We ran DFT-HSE06 on the (101̄1) Co₂Sb₃ surface [R3̄c, rhombohedral] (film 7.9 angstroms in thickness) and found that its work function φ is 4.68 eV. When the (010) surface of Hf2Se3 [P21/m] (7.3 Å film) is calculated with DFT-HSE06, the work function φ is 4.55 eV. We ran GAM on the (100) Ga₃PtSr surface [Cmcm, orthorhombic] (film 12.6 angstroms in thickness) and found that its work function φ is 3.69 eV. When the (001) Cu₄Ti surface [Pnma, orthorhombic] (film 19.2 angstroms in thickness) is calculated with DFT-HSE06, the work function φ is 4.72 eV. When the (101̄0) AlCaGa₂Pd₄ surface [R3̄m, rhombohedral] (film 5.0 angstroms in thickness) is calculated with DFT-HSE06, the work function φ is 3.92 eV. We ran DFT-r2SCAN on the (110) surface of Ti4MoCo3 [P4/mmm] (10.7 Å film) and found that its work function φ is 4.24 eV. We ran AM05 on the (100) Nb₇Ti surface [I4/mmm, tetragonal] (film 11.5 angstroms in thickness) and found that its work function φ is 4.11 eV. When the (10-10) surface of Mg3Y3IrZn2 [P-62m] (18.5 Å film) is calculated with optB88-vdW, the work function φ is 3.16 eV.